Calculated properties

Within DFT-HSE06, Si_Al–Si_Al in alpha-Al2O3 (charge -1, spin 1/2, about C3 symmetry, nucleus: Al with 6 O at 1.84 to 2.03 Å, 3.16 Å from the atom with the most spin, mean of 3 alike) (remark: this charge is never the stable one; the isotropic part lacks core polarization) is found to have a principal ²⁷Al hyperfine value (smallest in size) of 6.36 MHz, a principal ²⁷Al hyperfine value (middle in size) of 6.62 MHz and a principal ²⁷Al hyperfine value (largest in size) of 8.71 MHz.

The band of the rock of CH3 bonded to N (the 2nd highest in wavenumber of 3 such; 3 modes per cell) at the reacting site after the step N-H* + Hf(NMe2)4 → N-Hf(NMe2)3* + HNMe2 on AlN(10-10) fully covered with Al–NH2 and N–H groups (one adsorbate per top-layer Al or N) (0.9 nm² cell) was studied in r2SCAN+rVV10 (remark: noisy force constants; the product may have lower forms), where its harmonic wavenumber of the band's lowest mode equals 1149 cm-1 and its harmonic wavenumber of the band's highest mode equals 1159 cm-1.

Within HSE06 on r2SCAN geometries, an O atom (bonded to 1 In and 2 Ga at 1.83 to 2.13 Å) in amorphous ternary oxide containing indium and gallium in a mole ratio of 1 to 5 (defect-free, quenched sample 6) (remark: such values missed their lab check; a learned potential made the glass) is found to have a quadrupole coupling C_Q of ¹⁷O of 6.29 MHz.

the gas-phase protolysis Rh(acac)(cod) + H2O2 → Rh(OOH)(cod) + Hacac (Hacac: acetylacetone (enol), acac: acetylacetonate, cod: 1,5-cyclooctadiene) was studied in collision-limit rate theory on PW6B95-D3(BJ)//ωB97X-D3(BJ) (remark: the same calculation in ωB97M-V missed its lab check on rates; no saddle was found, and the real rate may be far lower; a second search found a slower path, over a saddle), where its log10 of an upper bound on the rate constant in cm³ molecule⁻¹ s⁻¹ (100 °C, high-pressure limit) equals -21.1, its log10 of an upper bound on the rate constant in cm³ molecule⁻¹ s⁻¹ (200 °C, high-pressure limit) equals -18.3, its log10 of an upper bound on the rate constant in cm³ molecule⁻¹ s⁻¹ (300 °C, high-pressure limit) equals -16.4 and its log10 of an upper bound on the rate constant in cm³ molecule⁻¹ s⁻¹ (400 °C, high-pressure limit) equals -15.1.